Within DFT-r2SCAN, BaSeF [C2/m] is found to have a mass density of 5.13 g cm⁻³, an energy relative to the most stable decomposition products of 84 meV per atom, an atomisation energy per atom of 4.63 eV per atom and a density of states at the Fermi level of 0.09 per eV per atom.

NiTiO3 [R3c] was studied in DFT-r2SCAN, where its mass density equals 5.14 g cm⁻³, its energy relative to the most stable decomposition products equals -4 meV per atom and its atomisation energy per atom equals 6.04 eV per atom. Measurements on NiTiO3 (hexagonal, R-3) find a density of 5 g/cm³ (298 K).

NaC6 [R-3m] was studied in DFT-r2SCAN, where its mass density equals 2.17 g cm⁻³, its energy relative to the most stable decomposition products equals 15 meV per atom, its atomisation energy per atom equals 6.67 eV per atom and its density of states at the Fermi level equals 0.23 per eV per atom.

Ba8Al16O31 [P312] was studied in DFT-r2SCAN, where its mass density equals 4.06 g cm⁻³, its energy relative to the most stable decomposition products equals 15 meV per atom and its atomisation energy per atom equals 6.21 eV per atom.

C5A3 (C5A3) was studied in DFT-r2SCAN, where its mass density equals 3.06 g cm⁻³, its energy relative to the most stable decomposition products equals 0 meV per atom and its atomisation energy per atom equals 6.18 eV per atom. As measured, it has a density of 3067 kg/m³, or 3.067 g/cm³ (X-ray density).

Within DFT-r2SCAN, Mg2TiO3 [P-3m1] is found to have a mass density of 4.21 g cm⁻³, an energy relative to the most stable decomposition products of 116 meV per atom, an atomisation energy per atom of 5.57 eV per atom and a density of states at the Fermi level of 0.15 per eV per atom.

Within r²SCAN+U, Mg6CoO8 [Fm-3m] is found to have a mass density of 3.81 g cm⁻³ and an energy relative to the most stable decomposition products of -1 meV per atom.

Na2MnTiS4 [P2/m] was studied in DFT-r2SCAN, where its mass density equals 3.06 g cm⁻³, its energy relative to the most stable decomposition products equals 8 meV per atom, its atomisation energy per atom equals 4.14 eV per atom and its density of states at the Fermi level equals 0.17 per eV per atom.

Within DFT-r2SCAN, LiCu2VS4 [P222] is found to have a mass density of 3.14 g cm⁻³, an energy relative to the most stable decomposition products of 40 meV per atom and an atomisation energy per atom of 4.10 eV per atom.

Within DFT-r2SCAN, BaSnO2 [Cc] is found to have a mass density of 6.07 g cm⁻³, an energy relative to the most stable decomposition products of 91 meV per atom and an atomisation energy per atom of 4.94 eV per atom.

Within r²SCAN+rVV10, Na2LuIn3Te6 [P-3m1] is found to have a mass density of 6.20 g cm⁻³, an energy relative to the most stable decomposition products of 14 meV per atom, an atomisation energy per atom of 3.36 eV per atom and a density of states at the Fermi level of 0.15 per eV per atom.

ScCu3Al2 [P63/mmc] was studied in DFT-r2SCAN, where its mass density equals 5.53 g cm⁻³, its energy relative to the most stable decomposition products equals 36 meV per atom, its atomisation energy per atom equals 4.18 eV per atom and its density of states at the Fermi level equals 0.26 per eV per atom.

InGaO3 II was studied in DFT-r2SCAN, where its mass density equals 6.69 g cm⁻³, its energy relative to the most stable decomposition products equals -2 meV per atom and its atomisation energy per atom equals 4.69 eV per atom.

CuPtO3 [C2/m] was studied in r²SCAN+U, where its mass density equals 9.47 g cm⁻³ and its energy relative to the most stable decomposition products equals -7 meV per atom.

Within DFT-r2SCAN, Fe2CoPt [P4/mmm] is found to have a mass density of 11.98 g cm⁻³, an energy relative to the most stable decomposition products of 62 meV per atom, an atomisation energy per atom of 5.14 eV per atom and a density of states at the Fermi level of 0.46 per eV per atom.

Within r²SCAN+rVV10, Sr3Si4As [R-3m] is found to have a mass density of 3.72 g cm⁻³, an energy relative to the most stable decomposition products of 100 meV per atom, an atomisation energy per atom of 4.10 eV per atom and a density of states at the Fermi level of 0.39 per eV per atom.

Within DFT-r2SCAN, Be9O6N2 [P63/mmc] is found to have a mass density of 2.91 g cm⁻³, an energy relative to the most stable decomposition products of 35 meV per atom and an atomisation energy per atom of 6.00 eV per atom.

Within DFT-r2SCAN, K3Sr2P [P4/nmm] is found to have a mass density of 1.72 g cm⁻³, an energy relative to the most stable decomposition products of 139 meV per atom, an atomisation energy per atom of 1.98 eV per atom and a density of states at the Fermi level of 0.45 per eV per atom.

Y3C12Se2 [P-3m1] was studied in rev-vdW-DF2, where its mass density equals 4.34 g cm⁻³, its energy relative to the most stable decomposition products equals 75 meV per atom and its density of states at the Fermi level equals 0.23 per eV per atom.

Within DFT-PBEsol, Sc20Zr7N26 [R3m] is found to have a mass density of 5.17 g cm⁻³, an energy relative to the most stable decomposition products of 1 meV per atom and a density of states at the Fermi level of 0.19 per eV per atom.

Within DFT-r2SCAN, dilithium peroxide [Pnnm] is found to have a mass density of 2.15 g cm⁻³, an energy relative to the most stable decomposition products of 34 meV per atom and an atomisation energy per atom of 3.70 eV per atom. Experimentally, Li2O2 (hexagonal, P63/mmc) has a density of 2.31 g/cm³ (298 K).

Within DFT-r2SCAN, Hf2IrAl3 [P21/m] is found to have a mass density of 9.94 g cm⁻³, an energy relative to the most stable decomposition products of 103 meV per atom, an atomisation energy per atom of 5.79 eV per atom and a density of states at the Fermi level of 0.61 per eV per atom.

Within r²SCAN+rVV10, CdSiN2 [I-42d] is found to have a mass density of 5.99 g cm⁻³, an energy relative to the most stable decomposition products of 5 meV per atom and an atomisation energy per atom of 4.72 eV per atom.

Within optB86b-vdW, ScHf2B2N2 [P63/mmc] is found to have a mass density of 9.96 g cm⁻³, an energy relative to the most stable decomposition products of 38 meV per atom and a density of states at the Fermi level of 0.23 per eV per atom.

Si2O(BO3)2 [C2] was studied in DFT-r2SCAN, where its mass density equals 2.24 g cm⁻³, its energy relative to the most stable decomposition products equals 35 meV per atom and its atomisation energy per atom equals 6.55 eV per atom.

ScHf [P4/nmm] was studied in r²SCAN+D4, where its mass density equals 7.95 g cm⁻³, its energy relative to the most stable decomposition products equals 87 meV per atom and its density of states at the Fermi level equals 1.04 per eV per atom.

Within DFT-r2SCAN, rhombohedral perovskite LaCuO3 is found to have a mass density of 7.24 g cm⁻³ and an atomisation energy per atom of 5.54 eV per atom.

Zn2Ge5N8 [P-42m] was studied in DFT-r2SCAN, where its mass density equals 5.82 g cm⁻³, its energy relative to the most stable decomposition products equals 101 meV per atom and its atomisation energy per atom equals 4.20 eV per atom.

Sr3N [R-3c] was studied in DFT-r2SCAN, where its mass density equals 3.05 g cm⁻³, its energy relative to the most stable decomposition products equals 19 meV per atom, its atomisation energy per atom equals 3.04 eV per atom and its density of states at the Fermi level equals 0.64 per eV per atom.

Within DFT-r2SCAN, Mg2NbO2F3 [Pmn21] is found to have a mass density of 4.13 g cm⁻³, an energy relative to the most stable decomposition products of 50 meV per atom and an atomisation energy per atom of 5.58 eV per atom.

Within DFT-r2SCAN, CoBe8Ga [R-3m] is found to have a mass density of 3.73 g cm⁻³, an energy relative to the most stable decomposition products of 132 meV per atom, an atomisation energy per atom of 3.78 eV per atom and a density of states at the Fermi level of 0.27 per eV per atom.

LiAsP2O7 [C2] was studied in DFT-r2SCAN, where its mass density equals 3.39 g cm⁻³, its energy relative to the most stable decomposition products equals 76 meV per atom and its atomisation energy per atom equals 4.89 eV per atom.